formula; space group; functional; calculated band gap [eV]
Cs2HfCl3I3; R3m; HSE06@PBE; 3.9